First-principles data

Task: estimate the rev-vdW-DF2 result for BHBr2 adsorbed on W(110) (remark: some starts fell apart, so it may be short-lived).
Answer: d_min(Br–W), adsorbate Br to surface W 2.68 Å, d_min(B–W), adsorbate B to surface W 2.27 Å, d_min(H–W), adsorbate H to surface W 1.95 Å, d(Br–B) in the adsorbate 2.08 Å and d(B–H) in the adsorbate 1.29 Å